At the r²SCAN level, tetragonal In4CuAg (I422, #97) shows a lowest optical phonon at the zone centre (negative if imaginary) of 57.41 cm⁻¹.